Mg3Pt2PdGa3 [P31m]
functional: OFR2
near-Fermi-level density of states (DOS, window half-width ≈ 0.4 eV): 0.329 states/eV per atom

AlTiTaO6 [P4_2nm], neutral tantalum on the aluminum site (Ta_Al), cell size N_atoms = 36
functional: mBJ
total spin moment per cell: 2 Bohr magnetons
max. atomic spin moment m_s: 0.806 Bohr magnetons

Ti4AuInC2 (11-20) [P-6m2], 6.1 Å thick film
functional: DFT (r2SCAN)
near-Fermi-level density of states (DOS, window half-width ≈ 0.2 eV): 0.601 states/eV per atom

Ta5Mo [Cmmm], (010) surface, 13.8 Å film
functional: DFT (r2SCAN)
work function: 4.85 eV